| compound | theory | remark | rate per path of the adatom exchange mechanism with a surface-layer atom at 25 °C [s⁻¹] | rate per path of the adatom exchange mechanism with a surface-layer atom at 100 °C [s⁻¹] | rate per path of the adatom exchange mechanism with a surface-layer atom at 250 °C [s⁻¹] | rate per path of the adatom exchange mechanism with a surface-layer atom at 400 °C [s⁻¹] |
|---|---|---|---|---|---|---|
| single Ru adatom on the Cu_0.75Pd_0.25 top layer of Cu(100) | transition-state theory on r²SCAN+rVV10 | not checked against measurements; the added element's arrangement is assumed; the prefactor is assumed, and may be tenfold off | 0.16 | 82 | 99000 | 5e+06 |
| single Ru adatom on the Mo_0.75Pt_0.25 top layer of Mo(110) | transition-state theory on PBEsol with r²SCAN+rVV10's prefactor | not checked against measurements; the added element's arrangement is assumed; the prefactor is assumed, and may be tenfold off | 1.5e-05 | 0.039 | 300 | 43000 |